PRuTa (Pnma, No. 62) | hybrid DFT (HSE06) (remark: doubtful: it includes the strain energy of another functional's geometry) | enthalpy of formation: -1.0 eV per atom